DFT results

Calculations on Ba3Pt2Sb3 in #63 with r2SCAN+rVV10 yield a Ba 5d projected DOS at the Fermi level (states/eV per Ba atom) of 0.29, a Pt 5d projected DOS at the Fermi level (states/eV per Pt atom) of 0.34, a Sb 5s projected DOS at the Fermi level (states/eV per Sb atom) of 0.021 and a Sb 5p projected DOS at the Fermi level (states/eV per Sb atom) of 0.46.

With r2SCAN, we obtain for V2Ru3 in #139 a V 3d projected DOS at the Fermi level (states/eV per V atom) of 0.95 and a Ru 4d projected DOS at the Fermi level (states/eV per Ru atom) of 0.51.

Calculations on CuSc2Se4 in #227 with r2SCAN yield a Cu 3d projected DOS at the Fermi level (states/eV per Cu atom) of 0.61, a Sc 3d projected DOS at the Fermi level (states/eV per Sc atom) of 0.11 and a Se 4p projected DOS at the Fermi level (states/eV per Se atom) of 0.44.

With r2SCAN, we obtain for Ba3Pd3Pt in #12 a Ba 5d projected DOS at the Fermi level (states/eV per Ba atom) of 0.30, a Pd 4d projected DOS at the Fermi level (states/eV per Pd atom) of 0.17 and a Pt 5d projected DOS at the Fermi level (states/eV per Pt atom) of 0.39.

With r2SCAN, we obtain for RhPt in #166 a Rh 4d projected DOS at the Fermi level (states/eV per Rh atom) of 1.75 and a Pt 5d projected DOS at the Fermi level (states/eV per Pt atom) of 1.42.

Calculations on manganese tetraboride in #71 with r2SCAN yield a Mn 3d projected DOS at the Fermi level (states/eV per Mn atom) of 0.18 and a B 2p projected DOS at the Fermi level (states/eV per B atom) of 0.026.

Calculations on Ir3Zn2Ga in #65 with r2SCAN yield an Ir 5d projected DOS at the Fermi level (states/eV per Ir atom) of 0.41, a Zn 3d projected DOS at the Fermi level (states/eV per Zn atom) of 0.023, a Ga 4s projected DOS at the Fermi level (states/eV per Ga atom) of 0.019 and a Ga 4p projected DOS at the Fermi level (states/eV per Ga atom) of 0.14.

Calculations on Ba2AgTe in Cmcm with r2SCAN+rVV10 yield a Ba 5d projected DOS at the Fermi level (states/eV per Ba atom) of 1.08, an Ag 4d projected DOS at the Fermi level (states/eV per Ag atom) of 0.027, a Te 5s projected DOS at the Fermi level (states/eV per Te atom) of 0.007 and a Te 5p projected DOS at the Fermi level (states/eV per Te atom) of 0.046.